When Mn$_{5}$MgSe$_{6}$ (space group P$\bar{6}$2m) is calculated with HSE, the highest spin magnetic moment among all atomic sites is 4.556 μB. We ran r²SCAN on FeGe2F6 (space group P-1) (-3% biaxial strain in the (001) plane) and found that its highest spin magnetic moment among all atomic sites is 3.710 μB. When AlPtCoRh (space group Pmmm) (spins 120° spiral) is calculated with LDA, the highest spin magnetic moment among all atomic sites is 1.212 μB and the energy relative to the state initialized with parallel spins is -12.37 meV per Co atom. We ran PBEsol+SOC on ZnCoSr$_{2}$O$_{2}$S$_{2}$ (space group P3m1) and found that its highest spin magnetic moment among all atomic sites is 2.342 μB and its maximum magnitude of the site-projected orbital moment is 0.155 μB. We ran GGA-PBEsol on SrCuCd2F8 (space group Cmmm) and found that its highest spin magnetic moment among all atomic sites is 0.726 μB. When Ni$_{2}$CaO$_{3}$ (space group Immm) is calculated with r²SCAN, the highest spin magnetic moment among all atomic sites is 1.658 μB. When VMnCsF$_{6}$ (space group P312) is calculated with r²SCAN, the highest spin magnetic moment among all atomic sites is 4.602 μB. When Cd$_{3}$Mn$_{9}$CN$_{2}$ (space group P$\bar{3}$m1) is calculated with HSEsol, the highest spin magnetic moment among all atomic sites is 3.633 μB.